DFT results

Calculations on the 24 Ga atoms in InGaZnO4 in the amorphous phase (melt-quench model no. 6, without defects) with r2SCAN (remark: not checked against measurements; a learned potential made the glass) yield a site-to-site standard deviation of the initial-state gallium 1s core-level shift of 0.20 eV, a lowest Ga 1s core-electron binding energy (CEBE) shift from the site average in the initial-state picture of -0.54 eV and a ΔBE_max(Ga 1s) (initial-state approximation, referenced to the site average) of 0.32 eV.